Relaxed structures from a DFT study of these cases:
- an O vacancy near the interface of amorphous SiO2 on amorphous InGaZnO4 (model 2)
- an O vacancy with added H near the interface of amorphous SiO2 on amorphous InGaZnO4 (model 2)

They can include metastable forms and reference structures, such as a clean host or a free molecule. Learned potentials proposed many of the starting structures, and made any amorphous part.

A periodic cell (Ga20In20O149Si35Zn20, charge -1, net moment 1 μB), relaxed in HSE06:
244
Lattice="11 0 0 0 11 0 0 0 26.7144" pbc="T T T"
In 8.282 5.717 0
O 6.933 1.433 0.139
In 10.998 9.091 0.086
Zn 8.984 1.199 0.219
O 3.539 9.105 0.151
O 7.201 3.93 0.52
Zn 10.671 3.578 0.623
O 6.653 6.887 0.715
O 6.858 9.475 0.886
Zn 5.893 0.122 0.982
O 9.748 10.612 0.961
Ga 2.548 10.586 1.13
Zn 2.678 7.63 1.263
O 9.803 7.944 1.38
O 9.472 2.45 1.732
Zn 2.302 2.651 1.748
O 3.988 6.323 1.723
O 4.237 0.071 1.813
O 1.472 9.24 1.83
O 0.957 4.148 2.003
O 9.037 5.404 2.008
O 1.639 0.921 2.152
Zn 10.742 6.593 2.319
In 8.531 9.308 2.287
Zn 10.56 0.826 2.425
In 7.904 3.506 2.596
In 5.745 6.741 2.609
O 1.524 6.905 2.939
O 3.497 3.418 2.971
In 2.892 5.352 3.235
O 6.609 2.094 3.373
O 7.486 7.717 3.434
Ga 4.586 10.337 3.503
O 8.953 10.911 3.512
O 6.776 5.159 3.623
Ga 1.658 8.657 3.657
O 3.56 8.835 3.736
O 6.394 10.267 3.731
In 0.121 3.715 3.84
Ga 8.523 6.063 3.773
Zn 4.81 2.482 4.003
O 0.176 1.735 4.196
Zn 1.945 0.917 4.277
O 9.181 4.156 4.334
Ga 7.377 0.754 4.426
O 4.474 6.371 4.434
O 10.104 6.78 4.378
O 3.908 0.698 4.527
O 0.955 10.098 4.616
O 1.574 4.768 5.041
Zn 10.106 0.184 5.128
Zn 6.923 8.759 5.118
Ga 5.775 5.252 5.323
O 4.58 3.785 5.528
Ga 3.753 7.82 5.485
O 1.824 7.869 5.543
O 8.671 1.466 5.598
O 5.079 9.109 5.977
O 8.384 9.655 6.035
Ga 2.799 3.738 6.091
In 0.254 6.473 6.124
O 6.658 6.845 6.136
O 6.237 1.025 6.2
O 2.36 1.937 6.157
O 7.112 4.352 6.334
In 9.071 3.382 6.362
Ga 1.143 9.611 6.465
In 4.394 0.14 6.554
O 0.041 0.107 6.893
O 9.578 5.456 7.064
O 3.998 6.81 7.07
Zn 6.228 2.781 7.177
Zn 7.953 0.535 7.269
Ga 0.924 1.649 7.316
O 10.914 3.174 7.335
Ga 7.764 5.905 7.309
O 2.756 9.979 7.26
O 10.922 8.453 7.415
Zn 5.602 7.855 7.543
Ga 9.108 8.939 7.524
O 2.666 4.218 7.832
O 8.089 2.421 8.032
O 1.096 6.267 8.189
Ga 2.976 5.998 8.331
O 8.238 7.538 8.332
O 4.515 0.672 8.649
O 5.24 3.386 8.624
Zn 0.109 4.598 8.678
O 8.505 10.264 8.711
Zn 3.445 2.603 8.803
O 1.728 1.593 8.957
O 7.186 5.397 9.041
O 5.518 8.879 9.098
Ga 0.716 7.948 9.242
In 3.589 9.8 9.19
O 2.635 7.893 9.621
Ga 8.537 2.828 9.753
Ga 5.613 4.699 9.797
O 4.059 5.774 9.827
Ga 8.742 6.29 9.799
Zn 10.033 10.705 9.921
O 0.712 9.719 9.994
O 9.953 1.663 10.073
O 9.494 4.499 10.095
O 10.336 7.234 10.197
In 7.255 9.132 10.201
Ga 0.707 2.126 10.358
In 5.213 1.235 10.679
O 3.837 2.826 10.744
O 1.094 3.938 10.684
O 7.085 2.313 10.758
Ga 3.65 7.152 11.14
O 3.671 10.672 11.122
O 7.898 7.253 11.159
O 9.01 9.821 11.386
Ga 2.794 4.059 11.524
O 6.396 10.602 11.482
O 5.834 4.83 11.637
O 1.04 1.156 11.83
In 1.684 10.187 11.819
Zn 10.604 4.686 11.901
O 5.289 7.763 11.857
O 2.915 5.803 12.239
In 9.666 7.994 12.267
Zn 6.515 3.23 12.441
O 2.802 8.455 12.391
In 8.142 0.477 12.528
In 4.754 9.603 12.623
In 6.673 6.378 12.666
O 10.837 6.342 12.759
O 5.503 1.758 13.107
O 10.45 3.141 13.242
Zn 1.472 7.175 13.211
O 2.676 3.477 13.286
O 7.992 4.027 13.357
O 0.326 9.01 13.351
In 1.212 2.02 13.704
Si 8.936 2.78 13.727
O 8.236 7.211 13.805
O 1.87 10.982 13.928
O 8.318 10.113 14.079
In 3.435 5.104 14.23
O 5.324 6.057 14.417
O 5.183 10.47 14.358
Si 5.273 1.052 14.549
Si 0.879 9.921 14.608
O 2.238 6.59 15.065
O 3.896 1.586 15.223
O 8.876 2.38 15.322
O 10.651 10.692 15.304
Si 8.374 7.349 15.412
Si 9.12 10.125 15.439
O 6.431 1.505 15.615
O 1.462 2.639 15.618
O 4.251 8.115 15.709
O 1.698 9.05 15.692
Si 5.416 6.995 15.766
O 9.278 8.579 15.923
O 6.865 7.613 15.961
Si 2.676 7.832 16.029
Si 2.945 2.483 16.119
O 9.028 6.023 16.051
O 3.73 3.995 16.174
Si 7.881 1.544 16.314
O 8.438 0.055 16.573
O 5.101 6.039 17.023
Si 9.516 5.297 17.411
Si 4.579 4.598 17.458
O 2.944 1.988 17.639
O 2.572 7.561 17.613
O 7.871 2.212 17.796
O 5.793 3.654 17.858
O 8.162 4.807 18.172
O 10.254 6.356 18.405
O 0.602 0.848 18.476
Si 7.268 3.517 18.512
O 3.595 4.752 18.704
Si 1.889 1.815 18.823
Si 2.594 7.921 19.181
O 1.323 3.234 19.341
O 9.795 9.813 19.384
O 2.988 9.46 19.472
Si 10.78 0.088 19.653
O 1.152 7.547 19.775
O 2.82 1.097 19.942
Si 10.835 6.635 19.881
O 3.664 7.025 19.984
O 7.169 3.457 20.128
Si 3.817 5.437 20.156
O 9.875 1.18 20.46
Si 2.528 10.617 20.511
O 0.153 5.218 20.617
O 0.933 10.514 20.646
Si 1.267 4.045 20.738
O 5.303 5.215 20.681
O 9.79 7.533 20.733
Si 9.292 9.06 20.765
O 2.685 4.76 21.085
O 7.699 9.106 21.091
Si 6.458 4.299 21.322
Si 9.361 0.667 21.915
O 0.992 2.913 21.854
O 3.192 10.51 21.949
O 9.818 10.074 21.972
O 7.746 0.587 22.054
O 7.444 5.277 22.125
O 5.73 3.236 22.28
Si 7.229 10.051 22.347
O 5.641 9.918 22.401
O 10.01 1.627 23.03
Si 4.348 10.623 23.041
Si 0.458 2.333 23.25
O 8.685 7.37 23.339
O 9.672 5.031 23.382
Si 8.24 5.803 23.439
O 4.766 1.115 23.455
Si 5.215 2.639 23.657
O 7.835 9.717 23.819
O 1.363 1.257 24.065
O 3.886 3.404 24.221
O 0.506 3.55 24.288
O 0.957 6.064 24.315
Si 8.846 8.582 24.405
O 3.809 9.889 24.356
Si 10.789 4.961 24.518
O 6.39 2.806 24.762
O 7.497 5.518 24.811
O 3.258 7.342 24.853
O 10.294 9.041 24.857
Si 2.064 6.413 25.44
Si 4.004 8.681 25.392
O 5.598 8.399 25.453
Si 1.185 1.311 25.692
Si 3.425 3.558 25.756
O 8.157 8.041 25.803
O 2.734 4.994 25.974
O 10.186 4.978 26.036
O 10.767 1.884 26.195
O 2.351 2.402 26.284
O 1.521 10.851 26.285
Si 6.317 2.887 26.382
O 1.318 7.206 26.623
Si 6.741 8.242 26.554
O 4.725 3.192 26.689

A periodic cell (Ga20In20O149Si35Zn20, charge -2), relaxed in HSE06:
244
Lattice="11 0 0 0 11 0 0 0 26.7144" pbc="T T T"
O 6.931 1.428 0.133
In 0.001 9.091 0.089
Zn 8.983 1.196 0.213
O 3.541 9.109 0.152
O 7.2 3.924 0.51
Zn 10.665 3.58 0.62
O 6.65 6.886 0.715
O 6.86 9.476 0.89
Zn 5.898 0.125 0.996
O 9.749 10.612 0.96
Ga 2.549 10.592 1.128
Zn 2.68 7.634 1.266
O 9.809 7.946 1.385
O 9.465 2.449 1.725
Zn 2.296 2.658 1.741
O 3.988 6.325 1.722
O 4.236 0.075 1.816
O 1.472 9.246 1.827
O 0.95 4.151 1.998
O 9.028 5.405 2.002
O 1.639 0.927 2.148
Zn 10.741 6.588 2.323
In 8.534 9.307 2.292
Zn 10.558 0.833 2.423
In 7.899 3.506 2.593
In 5.743 6.747 2.612
O 1.527 6.909 2.935
O 3.502 3.423 2.953
In 2.895 5.354 3.24
O 6.604 2.092 3.369
O 7.487 7.718 3.437
Ga 4.584 10.34 3.507
O 8.952 10.916 3.512
O 6.769 5.16 3.621
Ga 1.655 8.66 3.657
O 3.556 8.839 3.734
O 6.393 10.27 3.73
In 0.121 3.724 3.843
Ga 8.52 6.059 3.774
Zn 4.804 2.486 3.999
O 0.175 1.74 4.191
Zn 1.943 0.922 4.278
O 9.174 4.155 4.328
Ga 7.374 0.757 4.43
O 4.472 6.378 4.434
O 10.106 6.777 4.37
O 3.906 0.702 4.53
O 0.953 10.103 4.614
O 1.576 4.773 5.04
Zn 10.106 0.19 5.127
Zn 6.919 8.758 5.122
Ga 5.771 5.253 5.326
O 4.567 3.793 5.515
Ga 3.749 7.824 5.487
O 1.821 7.874 5.541
O 8.672 1.471 5.598
O 5.075 9.112 5.976
O 8.383 9.653 6.034
Ga 2.795 3.745 6.1
In 0.246 6.476 6.132
O 6.651 6.844 6.141
O 6.24 1.023 6.2
O 2.356 1.943 6.157
O 7.109 4.351 6.328
In 9.074 3.391 6.365
Ga 1.141 9.613 6.467
In 4.394 0.144 6.562
O 0.041 0.112 6.891
O 9.567 5.461 7.05
O 3.993 6.812 7.07
Zn 6.238 2.776 7.183
Zn 7.96 0.535 7.272
Ga 0.923 1.653 7.319
O 10.914 3.177 7.343
Ga 7.757 5.902 7.314
O 2.754 9.982 7.262
O 10.917 8.455 7.411
Zn 5.597 7.856 7.548
Ga 9.101 8.935 7.526
O 2.637 4.224 7.84
O 8.091 2.422 8.03
O 1.094 6.274 8.195
Ga 2.977 6.005 8.34
O 8.226 7.538 8.335
O 5.209 3.439 8.569
O 4.512 0.683 8.655
Zn 0.162 4.58 8.705
O 8.505 10.263 8.71
Zn 3.45 2.602 8.8
O 1.729 1.595 8.958
O 7.194 5.384 9.046
O 5.516 8.89 9.095
Ga 0.715 7.949 9.249
In 3.583 9.805 9.198
O 2.637 7.89 9.623
Ga 8.537 2.834 9.754
Ga 5.614 4.684 9.806
O 4.065 5.776 9.829
Ga 8.746 6.285 9.806
Zn 10.032 10.697 9.925
O 0.723 9.725 9.987
O 9.948 1.659 10.07
O 9.501 4.495 10.099
O 10.328 7.244 10.193
In 7.254 9.12 10.209
Ga 0.702 2.117 10.362
In 5.206 1.228 10.712
O 7.049 2.356 10.721
O 3.859 2.848 10.731
O 1.097 3.934 10.672
Ga 3.655 7.146 11.146
O 3.67 10.671 11.132
O 7.895 7.244 11.164
O 9.015 9.808 11.382
Ga 2.796 4.06 11.524
O 6.402 10.599 11.485
O 5.834 4.835 11.645
O 1.047 1.151 11.829
In 1.679 10.176 11.83
Zn 10.596 4.675 11.909
O 5.296 7.761 11.854
O 2.916 5.798 12.241
In 9.646 7.987 12.303
Zn 6.519 3.23 12.439
O 2.806 8.449 12.393
In 8.159 0.457 12.539
In 4.754 9.59 12.631
O 10.844 6.338 12.74
In 6.677 6.374 12.688
O 5.485 1.76 13.088
O 10.455 3.122 13.224
Zn 1.471 7.166 13.22
O 2.673 3.47 13.279
O 8.003 4.01 13.345
O 0.327 9.001 13.352
In 1.213 2.012 13.71
Si 8.944 2.767 13.727
O 8.24 7.196 13.818
O 1.862 10.972 13.93
O 8.33 10.081 14.065
In 3.43 5.091 14.244
O 5.319 6.046 14.418
O 5.191 10.474 14.352
Si 5.277 1.057 14.539
Si 0.872 9.911 14.616
O 2.241 6.589 15.057
O 3.903 1.583 15.22
O 8.89 2.333 15.301
O 10.641 10.675 15.309
Si 8.395 7.29 15.446
Si 9.111 10.094 15.442
O 6.441 1.513 15.586
O 1.47 2.612 15.618
O 4.255 8.112 15.695
O 1.704 9.046 15.692
Si 5.423 6.991 15.766
O 6.867 7.609 15.949
O 9.281 8.557 15.922
O 9.036 5.975 16.048
Si 2.682 7.826 16.027
Si 2.95 2.474 16.125
O 3.727 3.988 16.18
Si 7.884 1.534 16.313
O 8.413 0.03 16.561
O 5.082 6.041 17.019
Si 9.669 5.147 17.372
Si 4.589 4.592 17.462
O 2.954 1.971 17.642
O 2.586 7.558 17.608
O 7.855 2.193 17.789
O 5.8 3.647 17.846
O 8.179 4.814 18.137
O 10.168 6.41 18.406
O 0.612 0.844 18.488
Si 7.3 3.546 18.48
O 3.607 4.745 18.711
Si 1.9 1.812 18.83
Si 2.581 7.913 19.177
O 1.35 3.227 19.354
O 9.796 9.825 19.401
O 2.976 9.455 19.468
Si 10.784 0.096 19.665
Si 10.801 6.642 19.84
O 1.143 7.542 19.764
O 2.831 1.087 19.948
O 3.662 7.029 19.981
O 7.163 3.459 20.107
Si 3.816 5.441 20.158
O 9.881 1.19 20.473
Si 2.528 10.609 20.511
O 0.147 5.229 20.601
Si 1.258 4.066 20.728
O 5.298 5.227 20.699
O 0.934 10.522 20.665
O 9.819 7.55 20.777
Si 9.304 9.062 20.78
O 2.68 4.773 21.09
O 7.708 9.112 21.103
Si 6.466 4.3 21.299
Si 9.362 0.678 21.924
O 0.982 2.939 21.859
O 3.196 10.488 21.948
O 9.816 10.087 21.99
O 7.747 0.597 22.069
O 7.449 5.272 22.12
O 5.742 3.237 22.27
O 5.65 9.922 22.414
Si 7.239 10.056 22.355
O 10.005 1.643 23.04
Si 4.35 10.625 23.037
Si 0.455 2.349 23.247
O 8.679 7.369 23.347
O 4.754 1.124 23.439
O 9.674 5.032 23.386
Si 8.239 5.799 23.432
Si 5.218 2.643 23.64
O 7.838 9.72 23.832
O 1.361 1.266 24.057
O 3.893 3.412 24.212
O 0.511 3.556 24.301
O 0.958 6.072 24.315
Si 8.847 8.58 24.408
O 3.817 9.902 24.363
Si 10.791 4.967 24.519
O 6.39 2.797 24.754
O 7.493 5.513 24.805
O 3.259 7.352 24.85
O 10.297 9.035 24.861
Si 2.068 6.42 25.436
Si 4.007 8.689 25.393
O 5.6 8.402 25.456
Si 1.186 1.316 25.684
Si 3.428 3.561 25.746
O 8.159 8.039 25.809
O 2.742 5.001 25.965
O 10.187 4.987 26.037
O 10.768 1.884 26.194
O 2.352 2.408 26.274
O 1.526 10.857 26.279
Si 6.317 2.882 26.372
O 1.324 7.21 26.622
Si 6.743 8.243 26.558
O 4.726 3.191 26.68
In 8.277 5.714 26.708
